First-principles data

a-InGaZnO₄ obtained at a quenching rate of 270 K ps⁻¹, Zn atom (bonded to 5 O; to 4 O without the defect; 3.52 Å from the defect) at an O vacancy (charge +2; the missing O was bonded to 1 In, 1 Ga and 1 Zn; nearest metals Zn at 1.7 Å, In at 2.1 Å, Ga at 2.9 Å, Zn at 3.2 Å and Zn at 3.5 Å) by r²SCAN (remark: not checked against measurements; a learned potential made the glass; includes a lasting rearrangement of the glass; without the cell's charged background, about 0.2 eV higher per unit of positive charge; with the core hole its sign may differ) => initial-state Zn 1s core-level shift (CLS) from the mean Zn binding energy in the defect-free film -0.04 eV, initial-state Zn 1s core-level binding energy shift relative to the same atom in the defect-free structure 0.07 eV